Simulation summary

[PBE+D3(BJ)] rutile SnO2 (P42/mnm), (100) surface, 7.2 Å film: E_vac − E_CBM = 6.18 eV [expt.: SnO2 (P42/mnm): electron affinity 4.8 eV]
[PBEsol] rhombohedral C3Nb4 (R-3m), (11-20)-oriented surface, 6.2 Å film: work function φ = 3.72 eV
[PBE] Al2Ga2NAs3 (C2): D_calc = 4.548 g/cc, mean NN distance = 2.170 Å, cell parameter a = 11.98 Å, lattice parameter b = 5.428 Å, c-axis lattice parameter = 5.437 Å, ∠(a, c) of the conventional cell = 116.8 °
[PBEsol] orthorhombic CdMg3SSeTe2 (Pmm2): average bond length from S to its 4 closest atoms = 2.498 Å
[PBE] monoclinic GeHfMg2O6 (Cm) (remark: doubtful): directionally averaged hole effective mass (harmonic mean) = 3.402 m_e
[r2SCAN] orthorhombic Si4TaTi3 (Pmmm), zirconium substitutional on titanium (ZrTi) (site 2 of 3), 8.33% Zr: cell parameter a = 3.615 Å, lattice parameter b = 4.400 Å, c-axis lattice parameter = 7.551 Å, average bond length at the dopant site (12 nearest neighbors) = 2.860 Å, relative variation of the volume per atom = 1.323 %
[r2SCAN+SOC] Y2ScInGa2N6 (Cm) (remark: doubtful: it includes the strain energy of another functional's geometry): mixing enthalpy with respect to Cm Sc3InGa2N6 and Cm Y3InGa2N6 = 19.59 meV/atom
[rSCAN] trigonal tellurium (P3_121), (10-11)-oriented surface, 12.6 Å film (remark: doubtful: it includes the strain energy of another functional's geometry): specific surface energy = 0.32 J/m2